Calculated properties

When a Mg<sub>C</sub>-Be<sub>C</sub> pair in cubic diamond (C) (charge 0, spin 1, about C3v symmetry, nucleus: C with 4 C at 1.54 to 1.55 Å, 2.52 Å from the atom with the most spin, mean of 3 alike) is calculated with DD-PBE0 on HSE06 geometries, the ¹³C isotropic hyperfine parameter a<sub>iso</sub> is 2.79 MHz, the anisotropic ¹³C HFC A<sub>aniso</sub> (A∥ = A<sub>iso</sub> + 2A_aniso) is -0.60 MHz and the atomic spin population (Voronoi partitioning) is 0.010 electrons. We ran HSE06 hybrid DFT on a C<sub>Si</sub>-B<sub>Si</sub> pair in 3C-SiC (3C polytype, charge 0, spin 1/2, about Cs symmetry, nucleus: C with 4 Si at 1.88 to 1.89 Å, 2.94 Å from the atom with the most spin, mean of 2 alike) and found that its ¹³C isotropic hyperfine parameter a<sub>iso</sub> is 14.6 MHz, its anisotropic ¹³C HFC A<sub>aniso</sub> (A∥ = A<sub>iso</sub> + 2A_aniso) is 4.02 MHz, its atomic spin population (Voronoi partitioning) is 0.036 electrons, its l = 0 projected spin population in the atom's PAW sphere is 0.003 electrons and its p contribution to the site's PAW-sphere spin magnetisation is 0.021 electrons.